Computed values

optB88-vdW on rev-vdW-DF2 geometries run on bare WC(0001), ending in W, ordered monolayer of the thiol C10H5F17S (R-SH → RS* + ½ H2, R = 1H,1H,2H,2H-perfluorodecyl), 3.42 molecules per nm², 1 per cell (remark: not checked against measurements; noisy by about 0.05 eV) finished: work function of the bare surface = 5.07 eV
optB88-vdW on rev-vdW-DF2 geometries run on clean aluminum (111) surface, ordered monolayer of the alcohol C10H5F17O (R-OH → RO* + ½ H2, R = 1H,1H,2H,2H-perfluorodecyl), 3.63 molecules per nm², 1 per cell (remark: not checked against measurements; noisy by about 0.05 eV) finished: work function of the bare surface = 4.23 eV
optB88-vdW on rev-vdW-DF2 geometries run on clean rhodium (111) surface, ordered monolayer of the carboxylic acid C13H10O2 (R-COOH → RCOO* + ½ H2, R = biphenyl-4-yl), 4.6 molecules per nm², 2 per cell (remark: not checked against measurements; noisy by about 0.05 eV) finished: work function of the bare surface = 5.46 eV
rev-vdW-DF2 run on clean iridium (111) surface, ordered monolayer of the carboxylic acid C7H6O2 (R-COOH → RCOO* + ½ H2, R = phenyl), 3.93 molecules per nm², 2 per cell (remark: not checked against measurements) finished: work function of the bare surface = 5.79 eV
rev-vdW-DF2 run on clean silver (111) surface, ordered monolayer of the thiol C11H25NS (R-SH → RS* + ½ H2, R = 11-aminoundecyl), 5.56 molecules per nm², 2 per cell (remark: not checked against measurements) finished: work function of the bare surface = 4.77 eV
r²SCAN+rVV10 on rev-vdW-DF2 geometries run on bare RuO2(110), ordered monolayer of the phosphonic acid C8H19O3P (R-PO(OH)2 → RPO3H* + H*, R = octyl, H* on a surface anion), 2.55 molecules per nm², 1 per cell (remark: not checked against measurements; r2SCAN+rVV10's magnetism here may be an artefact) finished: work function of the bare surface = 5.61 eV
optB88-vdW on rev-vdW-DF2 geometries run on uncoated RuAl(110) substrate, ordered monolayer of the thiol C2H6S (R-SH → RS* + ½ H2, R = ethyl), 3.19 molecules per nm², 2 per cell (remark: not checked against measurements; r2SCAN+rVV10's magnetism here may be an artefact; noisy by about 0.05 eV) finished: work function of the bare surface = 4.92 eV
optB88-vdW on rev-vdW-DF2 geometries run on uncoated TiC(100) substrate, ordered monolayer of the thiol C8H18S (R-SH → RS* + ½ H2, R = octyl), 3.57 molecules per nm², 1 per cell (remark: not checked against measurements; noisy by about 0.05 eV) finished: work function of the bare surface = 4.70 eV
optB88-vdW on rev-vdW-DF2 geometries run on clean tungsten (110) surface, ordered monolayer of the carboxylic acid C12H25NO2 (R-COOH → RCOO* + ½ H2, R = 11-aminoundecyl), 3.54 molecules per nm², 1 per cell (remark: not checked against measurements; noisy by about 0.05 eV) finished: work function of the bare surface = 5.06 eV
optB88-vdW on rev-vdW-DF2 geometries run on bare Ta(110), ordered monolayer of the alkyne C12H5F17 (R-C≡CH → RCC* + ½ H2, R = 1H,1H,2H,2H-perfluorodecyl), 3.72 molecules per nm², 2 per cell (remark: not checked against measurements; noisy by about 0.05 eV) finished: work function of the bare surface = 4.99 eV
optB88-vdW on rev-vdW-DF2 geometries run on bare Pt(111), ordered monolayer of the sulfonic acid C12H26O3S (R-SO3H → RSO3* + ½ H2, R = dodecyl), 5 molecules per nm², 1 per cell (remark: not checked against measurements; noisy by about 0.05 eV) finished: work function of the bare surface = 5.99 eV
optB88-vdW on rev-vdW-DF2 geometries run on bare Cu(110), ordered monolayer of the thiol C18H38S (R-SH → RS* + ½ H2, R = octadecyl), 4.46 molecules per nm², 2 per cell (remark: not checked against measurements; noisy by about 0.05 eV) finished: work function of the bare surface = 4.74 eV